Formula	Symmetry	Functional	ΔE$_f$ [eV/atom]
Ge3 Mg8 Pb1	#221	PBEsol	-0.22